{"compound": "α-cristobalite SiO2(101) with 4.9 single silanols per nm²", "system": "O atom (bonded to C and Ti; one of 4 alike) of intact adsorbed Ti(OEt)4, coverage 0.61 per nm²", "method": "PBEsol ΔSCF on r2SCAN+rVV10 geometries", "remark": "its lab check passed, but had no case like this", "oxygen 1s ionisation energy referred to the adsorbate-free surface's vacuum level after calibration against a single measured line [eV]": 536.71, "O 1s CLS relative to the substrate component [eV]": -1.23}